Simulation summary

compound  system  functional  remark  initial-state energy E_IS referenced to the isolated neutral passivated dangling bond and NH3(g) [eV]  ΔE_TS relative to a lone neutral passivated DB and NH3 gas [eV]  final-state energy E_FS measured from the neutral passivated site and gas-phase NH3 at infinite separation [eV]
AsGaIn≡As• defect near the interface of Al2O3 on As-ended In0.5Ga0.5As(001)  1.3 Å into the In0.5Ga0.5As from interface 1, the upper As-terminated (001) face of In0.5Ga0.5As against Al2O3, total charge 0, reaction: As-H + NH3 → As-NH2 + H2  r2SCAN+rVV10  one path at one site in one model; may include a change elsewhere in the stack; not checked against measurements  -0.97  1.09  0.12